DFT results

compound; symmetry; case; method; remark; result
α-quartz SiO2; P3221; C on O's site next to interstitial K, in its lowest form at each charge; r2SCAN; "the supercell may bias an open shell's anisotropy; depends on the cell's size; not checked against measurements"; "lowest principal value of the elastic dipole (positive if it expands the crystal) (charge +1, Fermi level at the valence band top) 5.4 eV; middle principal value of the elastic dipole (positive if it expands the crystal) (charge +1, Fermi level at the valence band top) 8.9 eV; highest principal value of the elastic dipole (positive if it expands the crystal) (charge +1, Fermi level at the valence band top) 14.4 eV"
wurtzite aluminum nitride; -; C-Zr pair (C_N–Zr_Al), charge +1, spin 1/2, about C3v symmetry, nucleus: N with 4 Al at 1.90 to 1.96 Å, 5.08 Å from the atom with the most spin; HSE06; -; "isotropic ¹⁴N hyperfine coupling a 0.97 MHz; axial ¹⁴N hyperfine coupling b (A∥ = a + 2b) 0.60 MHz; quadrupole coupling eQVzz/h of ¹⁴N 0.55 MHz; field-gradient asymmetry η 0.00; net spin on the atom (in its Voronoi cell) 0.011 electrons; net p spin on the atom (in its PAW sphere) 0.008 electrons"
non-crystalline In–Ga–Zn oxide with [In]:[Ga]:[Zn] = 1:3:2; -; O atom (neighbours Ga at 1.83 Å (which has 4 O), Ga at 1.86 Å (4 O), Zn at 1.99 Å (4 O)), defect-free, quenched sample 8; r2SCAN ΔSCF; "not checked against measurements; a learned potential made the glass"; core-level O 1s binding-energy shift (relative to its element's mean in the defect-free film) 0.18 eV
3C-SiC; F-43m; C on Si's site next to O on C's site, 3C polytype, charge +1, spin 1/2, about C3v symmetry, nucleus: Si with 4 C at 1.87 to 1.94 Å, 3.05 Å from the atom with the most spin, mean of 6 alike; DD-PBE0 on HSE06 geometries; the isotropic part lacks core polarization; "isotropic ²⁹Si hyperfine coupling a -12.5 MHz; axial ²⁹Si hyperfine coupling b (A∥ = a + 2b) -2.01 MHz"
orthorhombic antipolar Hf0.5Zr0.5O2 (space group No. 61, Pbca) containing strontium on 6.25% and niobium on 12.5% of its cation sites; -; stress-free, one quasi-random Hf13Zr13Nb4Sr2O64 cell; r2SCAN+rVV10; not checked against measurements; "shortest edge of the pseudocubic cell 5.025 Å; middle edge of the pseudocubic cell 5.084 Å; longest edge of the pseudocubic cell 5.256 Å"
cubic ordered Ga0.875Al0.125As; F-43m; C-for-Al substitution, an ordered alloy; DD-RSH-CAM; "spin-orbit coupling matters here, and is left out; this method missed its lab check"; "transition level above valence band (+1/0) 1.14 eV; transition level below conduction band (+1/0) 0.57 eV; transition level above valence band (0/-1) 1.40 eV; transition level below conduction band (0/-1) 0.31 eV"
wurtzite ZnO doped with 8.33% Cd on the cation sites; -; (0001) film at -1% biaxial strain, one quasi-random Zn44Cd4O48 cell; r2SCAN; not checked against measurements; "lattice constant a 3.234 Å; lattice constant c 5.305 Å"
the gas-phase addition Nb((CH3)3CN)(N(CH3)2)3 + Si2H6 → Nb(SiH3NC(CH3)3)(N(CH3)2)3(SiH3); -; -; PBE0-D3(BJ)//ωB97X-D3(BJ); not checked against measurements; activation enthalpy at 298 K (from separated reactants, singlet path) 68.4 kJ/mol
amorphous In-Ga-Zn oxide (In:Ga:Zn = 1:4:1); -; "Zn atom (bonded to 4 O; to 5 O without the defect; 2.50 Å from the defect) at an O vacancy (charge 0; the missing O was bonded to 1 In, 1 Ga and 1 Zn; nearest metals Ga at 1.5 Å, In at 1.8 Å, Zn at 2.5 Å, Ga at 3.3 Å and Ga at 3.5 Å)"; HSE06 on r2SCAN geometries; "such values missed their lab check; a learned potential made the glass; the sign means little, as η is near 1"; quadrupole coupling C_Q of ⁶⁷Zn 28.3 MHz
ZrSiO4; I41/amd; In migration by the interstitial mechanism, path: the lowest for long-range travel along one line, charge +3; HSE06; "a rival form or path lies close; not checked against measurements"; "lowest principal value of the saddle's elastic dipole less the ground state's orientation average (positive if it expands the crystal) -21.3 eV; middle principal value of the saddle's elastic dipole less the ground state's orientation average (positive if it expands the crystal) 4.4 eV; highest principal value of the saddle's elastic dipole less the ground state's orientation average (positive if it expands the crystal) 6.8 eV"
gas-phase oxidative addition Rh(MeC(NMe)2)(CO)2 + CH3CH2I → Rh(MeC(NMe)2)(C2H5)I(CO)2; -; Me-amd: N,N'-dimethylacetamidinate; transition-state theory with Eckart tunneling on ωB97M-V//ωB97X-D3(BJ); "this method missed its lab check on rates; may be far slower at low pressure; backside and radical paths weren't searched"; "log10 of the rate constant in cm³ molecule⁻¹ s⁻¹ (100 °C, high-pressure limit) -38.6; log10 of the rate constant in cm³ molecule⁻¹ s⁻¹ (200 °C, high-pressure limit) -33.7; log10 of the rate constant in cm³ molecule⁻¹ s⁻¹ (300 °C, high-pressure limit) -30.5; log10 of the rate constant in cm³ molecule⁻¹ s⁻¹ (400 °C, high-pressure limit) -28.2"
pristine Al(111) surface; -; "reaction WF5* → WF4* + F* (further dissociation; following WF6 → WF5* + F*; the grafted W is bonded to four Al of the surface), 1.10 nm² cell"; rev-vdW-DF2//r2SCAN+rVV10; "not checked against measurements; the initial surface has a lower form; the starting surface has a lower form"; reaction energy -0.45 eV
bare Cu(110); -; ordered monolayer of the thiol C4H10S (R-SH → RS* + ½ H2, R = butyl), 4.46 molecules per nm², 2 per cell; rev-vdW-DF2; "not checked against measurements; without the metal adatoms that real thiolates bind; a thicker slab binds a little more weakly"; "reaction energy per molecule (from the uncoated surface and the gas, negative if favourable) -1.79 eV; reaction energy per area (from the uncoated surface and the gas, negative if favourable) -8.0 eV/nm²"
GaAs(110) slab, initially bare, with O surface coverage of 0.7 atoms per square nanometre; -; reaction O(g) → O(surface), 1.35 nm² cell; RPBE//r2SCAN+rVV10; "r2SCAN+rVV10 missed its lab check on metals; a rebuilt layer, which a real surface needn't reach"; mean reaction energy (from zero up to this coverage) -4.59 eV
Si vacancy near the interface in a HfO2/SiO2/Si(001) stack; -; 3.0 Å into the Si from interface 1, the upper (001) face of Si against SiO2, at a site bonded to 4 Si; TASK; "one site in one model; a nearby site is lower; a lower state of another sort isn't counted; the same calculation in HSE06 missed its lab check"; transition level above valence band of Si (0/-1) 0.55 eV
interstitial Re in amorphous Cu50Ta50; -; relaxed from the largest voids, mean over sites; r2SCAN; a learned potential made the glass; "Bader charge of Re (at the easiest hop's saddle) -0.87 e; Bader volume of Re (at the easiest hop's saddle) 19.4 Å³; magnetic moment of Re (at the easiest hop's saddle) 0 μB; distance from Re to its nearest atom (at the easiest hop's saddle) 2.42 Å"